Formula & Space group & Method & Result \\
\hline
CrMg6S8 & Fm-3m & r2SCAN & nearest-neighbour Cr–S distance 2.43 angstrom; nearest-neighbour Mg–S distance 2.58 angstrom \\
Zn4ZrY5 & P4/mmm & r2SCAN & cell volume per atom 23.8 Å³/atom \\
HfTiInN & P-3m1 & r2SCAN & average Bader volume per Hf atom 14.6 Å3; average Bader volume per Ti atom 10.5 Å3; average Bader volume per In atom 25.2 Å3; average Bader volume per N atom 12.0 Å3 \\
FeNa6H8 & Fm-3m & r2SCAN & theoretical VBM–CBM gap 0.88 eV \\
CuMg(SeO3)2 & C2/m & r2SCAN & b-axis electron effective mass 2.7 m_e \\
InTlLi2S4 & I-4 & r2SCAN & ΔEf -0.95 eV/atom \\
AlScCa2O & P4/mmm & r2SCAN & interband imaginary permittivity ε″ at 0.5 eV 23; interband imaginary permittivity ε″ at 0.75 eV 20; interband imaginary permittivity ε″ at 1 eV 17; interband imaginary permittivity ε″ at 1.25 eV 18; interband imaginary permittivity ε″ at 1.5 eV 19; interband imaginary permittivity ε″ at 2 eV 19 \\
MgTb & Pm-3m & r2SCAN & average Bader charge of Tb 0.67 e; average Bader charge of Mg -0.67 e \\
EuGa2 & P6/mmm & r2SCAN & shear elastic modulus 41.7 GPa; Young's modulus (Y) 98.7 GPa; Poisson's ratio ν 0.18; theoretical density 6.79 g cm⁻³; incompressibility K 48.5 GPa; elastic anisotropy index Aᵁ 0.46 \\
TaSc2MgN4 & P2/m & r2SCAN & DOS at the Fermi level (SOC included) 0.15 per eV per atom; E_coh (SOC) 6.31 eV/atom \\
SnPt7Ge2 & I4/mmm & r2SCAN & cell volume per atom 16.4 Å³/atom \\
C19H14O2S3 & P-1 & HSE06 & theoretical VBM–CBM gap 2.69 eV \\
ThMn2O6 & C2/m & r²SCAN+U shifted to the HSE06 gap & theoretical absorption edge offset above Eg 0.02 eV; direct-transition absorption onset at α = 10 × 10⁴ cm⁻¹ 2.40 eV; direct-transition absorption coefficient α(589 nm) 0.00 per μm; ideal solar conversion efficiency of a 0.5 micron thick PV cell without phonon-assisted absorption 18.0 % \\
Zn3MgY4 & Pmmm & r2SCAN & unscreened Drude plasma energy 3.69 eV; lowest unscreened intraband plasma energy over electric-field directions 3.49 eV; energy of the lowest plasmon mode 12.48 eV; absorptance averaged over the solar spectrum in the opaque limit 48 %; visible light transmittance of a 10 nm film 27 %; spectral width of the indefinite-permittivity range 0.00 eV \\
PtPdMnMg & I-4m2 & r2SCAN & shear elastic modulus 56.0 GPa; Young's modulus (Y) 148 GPa; Poisson's ratio ν 0.32; theoretical density 10.4 g cm⁻³; incompressibility K 138 GPa; elastic anisotropy index Aᵁ 1.7 \\
beta-HfMo2O8 & C2/c & r2SCAN & shear elastic modulus 48.4 GPa; Young's modulus (Y) 126 GPa; Poisson's ratio ν 0.30; theoretical density 5.83 g cm⁻³; incompressibility K 98.4 GPa; elastic anisotropy index Aᵁ 1.5 \\